{"formula": "SiO2 (amorphous, free surface OH: 1.4 nm⁻²)", "case": "etch step (*O)2SiF2 + HCl(g) → (*O)SiClF2 + *OH (HCl breaking the Si-O back bond; once the site has reacted with 1 HF), Si site with initial bond lengths Si-F 1.58, 1.58 Å and Si-O 1.59, 1.61 Å, breaking the 1.59 Å bond, 1.45 nm² cell", "xc": "transition-state theory on RPBE//r2SCAN+rVV10", "remark": "r2SCAN+rVV10 missed its lab check on barriers; one patch of a glass that a learned potential made; one site of one small amorphous model; the surface is metastable, as it has a lower form", "log10 reaction rate (s⁻¹ per free site, from gas, 1 Torr, 25 °C)": -30.1, "log10 reaction rate (s⁻¹ per free site, from gas, 1 Torr, 250 °C)": -16.5, "log10 reaction rate (s⁻¹ per free site, from gas, 1 Torr, 600 °C)": -9.2}
{"formula": "H-terminated Si(100)-(2×1) (one H per dimer atom)", "case": "etch step (*Si)2(*SiH)Si• + CH3Cl(g) → (*Si)2(*SiH)SiCl + CH3(g) (the dangling bond taking Cl from CH3Cl), simulation cell of 1.18 nm²", "xc": "transition-state theory on HSE06-D3(BJ)//r2SCAN+rVV10 with a CCSD(T) cluster correction", "remark": "this method missed its lab check on barriers; semilocal DFT tends to lower or remove radicals' barriers", "log10 reaction rate (s⁻¹ per free site, from gas, 1 Torr, 25 °C)": -2.1, "log10 reaction rate (s⁻¹ per free site, from gas, 1 Torr, 250 °C)": 0.4, "log10 reaction rate (s⁻¹ per free site, from gas, 1 Torr, 600 °C)": 2.0, "log₁₀ of the surface reaction rate constant k (s⁻¹) from the adsorbed state at 25 °C": 3.4, "log₁₀ of the surface reaction rate constant k (s⁻¹) from the adsorbed state at 250 °C": 7.4, "log₁₀ of the surface reaction rate constant k (s⁻¹) from the adsorbed state at 600 °C": 9.5}
{"formula": "2×2 adatom structure of clean Ge(111)", "case": "reaction SnH4(g) → SnH3* + H* (dissociative adsorption; SnH3 goes to the Ge rest atom and H to the Ge adatom) at an adatom and the nearest rest atom (bare Ge and bare Ge), A = 1.66 nm² per surface cell", "xc": "transition-state theory on HSE06-D3(BJ)//r2SCAN+rVV10", "remark": "r2SCAN+rVV10 missed its lab check on barriers; a barrierless path may exist; a lower path may exist", "base-10 logarithm of the per-site rate (s⁻¹, per free site) of barrier crossing from the gas at 1 Torr and 300 °C": 1.5, "base-10 logarithm of the per-site rate (s⁻¹, per free site) of barrier crossing from the gas at 1 Torr and 400 °C": 1.6, "base-10 logarithm of the per-site rate (s⁻¹, per free site) of barrier crossing from the gas at 1 Torr and 500 °C": 1.7, "log10 k (s⁻¹) for barrier crossing from the adsorbed state, 300 °C": 7.0, "log10 k (s⁻¹) for barrier crossing from the adsorbed state, 400 °C": 7.6, "log10 k (s⁻¹) for barrier crossing from the adsorbed state, 500 °C": 8.0}